Calculated properties

crystal	symmetry	system	functional	remark	result
gaseous Rh(OH)⁻	-	doublet, anion of: hydroxorhodium	r2SCAN-D4//ωB97X-D3(BJ)	a ground state's spin is unsure	electronic energy of the quartet relative to the doublet 0.04 eV
O vacancy with added N near the interface of orthorhombic Hf0.5Zr0.5O2(100) on amorphous SiO2	-	0.3 Å into the orthorhombic Hf0.5Zr0.5O2 from interface 1	HSE06	one site in one model; a metastable level; this method missed its lab check	transition level above valence band of orthorhombic Hf0.5Zr0.5O2 (0/-1) 2.13 eV
AuAl2	No. 225	H at a vacancy trap on the Al sublattice, H next to 1 Au and 1 Al	RPBE on rescaled r2SCAN geometries	not checked against measurements	binding energy of interstitial H to the vacancy (positive if they attract, without zero-point energy) 0.69 eV; binding energy of interstitial H to the vacancy (positive if they attract, with zero-point energy from r2SCAN) 0.71 eV
(110) surface of molybdenum with a 2×1 superstructure of oxygen in threefold hollows at half-monolayer coverage	-	W atom (bonded to 6 C) of intact adsorbed W(CO)6, coverage 0.89 per nm²	r2SCAN+rVV10	at best metastable, as a reacted form is lower	shortest bond length W-C 1.97 Å; longest bond length W-C 2.24 Å; height above the adsorbate-free surface's top heavy atom 2.3 Å
the gas-phase reaction Ti(OiPr)4 + SiH4 → TiH(OiPr)3 + SiH3(OiPr)	-	-	transition-state theory on ωB97M-V//PBE0-D3(BJ)	not checked against measurements; the saddle lies below the separated products; a lower saddle may have been missed	log10 of the rate per molecule in s⁻¹ under 100 Pa of the co-reactant (200 °C) -4.5; log10 of the rate per molecule in s⁻¹ under 100 Pa of the co-reactant (300 °C) -3.4; log10 of the rate per molecule in s⁻¹ under 100 Pa of the co-reactant (400 °C) -2.6
elementary step Mo(NH)Br* → MoNBr* + H* on β-Mo2N(001) (Mo/N termination)	-	-	optB88-vdW//rev-vdW-DF2	this method puts whole depositions too far uphill	reaction energy (each species adsorbed separately) 0.03 eV
clean (001) surface of germanium with 2×1 periodicity	-	reaction Si (adatom) + Ge (top layer) → Si (top layer) + Ge (adatom) (an adatom's exchange into the top layer), 2.56 nm² cell	transition-state theory on r2SCAN+rVV10	not checked against measurements	log10 of the rate constant of crossing the barrier in s⁻¹ (300 °C) 6.7; log10 of the rate constant of crossing the barrier in s⁻¹ (400 °C) 7.6; log10 of the rate constant of crossing the barrier in s⁻¹ (500 °C) 8.3
reaction cyclo[CH2CH2CH2CHCH]* → cyclo[CH2CH2CHCHCH]* + H* on N-terminated ε-TaN(10-11)	-	-	rev-vdW-DF2	-	C-H distance in the transition state (breaking bond) 1.74 Å; magnitude of the transition state's imaginary frequency (rigid slab) 926 cm-1; net Bader charge on the adsorbate in the transition state -1.05 e; zero-point correction to the forward barrier -0.15 eV
Si vacancy on Ni-terminated δ-Ni2Si(100)	-	ideal cut, lowest-energy termination	r2SCAN + transition-state theory with r2SCAN vibrations	this method missed its lab check on pure metals' adatoms; its lowest form is Ni vacancy plus Ni on Si's site; a lower path may exist; uses lower magnetic states in which it wasn't relaxed	log10 of the defect's own diffusion coefficient in cm²/s at 300 °C (along [010]) -15.2; log10 of the surface mass-transport diffusivity δD in cm³/s at 100 °C (along [010], stoichiometric crystal) -50.0; log10 of the surface mass-transport diffusivity δD in cm³/s at 300 °C (along [010], stoichiometric crystal) -36.1; log10 of the surface mass-transport diffusivity δD in cm³/s at 400 °C (along [010], stoichiometric crystal) -32.3
Fe grown pseudomorphically on Au(110)	-	-	RPBE	the same calculation in r2SCAN+rVV10 missed its lab check on wetting; includes a change of the substrate itself; a form with a torn or sheared substrate is lower	energy per atom to add monolayer 1 from the unstrained bulk metal (negative if it wets) 0.93 eV; change in surface energy from the first monolayer, against the bulk metal 1.20 J/m²; binding energy per atom of the first monolayer against free atoms (positive if bound) 3.34 eV; energy per atom to bury the first monolayer under the substrate's top layer -0.29 eV
slab model of the orthorhombic Pca21 HfO2 (111) surface (free-standing, 4 cation layers)	-	polar axis c, bare	HSE06 on r2SCAN+rVV10 geometries	not checked against measurements; includes the effect of the field from its faces' net charge	excess energy per surface area (mean of both faces, relative to the crystal) 1.319 J/m²; energy relative to the bulk monoclinic (P21/c) phase 534.8 meV per cation
loss of one H atom from adsorbed AlHF to the Al/Ni-terminated NiAl(110) surface, leaving AlF* and H*	-	-	r2SCAN+rVV10//rev-vdW-DF2	this method puts whole depositions too far uphill	reaction energy (each species adsorbed separately) -0.21 eV
inverse spinel Zn2SnO4	No. 91	Au substituting for Zn, on the 4c site with 4 O neighbours at a mean 1.99 Å	HSE06	spin-orbit coupling matters here, and is left out; less sure for a partly filled d or f shell; the carriers may be the host's own; a charge may not be stable; the host's gap may be too narrow	transition level above valence band (+3/+1) 0.62 eV; transition level below conduction band (+3/+1) 2.71 eV
H atom loss from gaseous Co(O)H to form CoO	-	-	B2GP-PLYP-D3(BJ)//ωB97X-D3(BJ)	not checked against measurements; spin-contaminated	bond dissociation energy at 0 K 3.11 eV
Ir(MeCp)(cod) adsorbed on Ir(211) precovered with 7.7 O per nm²	-	1.82 nm² cell, cod: 1,5-cyclooctadiene	RPBE//rev-vdW-DF2	the same calculation in rev-vdW-DF2 missed its lab check on clean surfaces; an adsorbed state may be short-lived	adsorption energy (negative if bound) -0.41 eV
BaPt5	No. 191	r2SCAN structure	r2SCAN + Boltzmann transport with a constant mean free path	not checked against measurements	transverse orbital magnetoresistance Δρ/ρ (averaged over three axes, with field times mean free path at 100 T nm) 3.3 %; transverse orbital magnetoresistance Δρ/ρ (averaged over three axes, with field times mean free path at 1000 T nm) 60 %; longitudinal orbital magnetoresistance Δρ/ρ (averaged over three axes, with field times mean free path at 100 T nm) 1.3 %; longitudinal orbital magnetoresistance Δρ/ρ (averaged over three axes, with field times mean free path at 1000 T nm) 14 %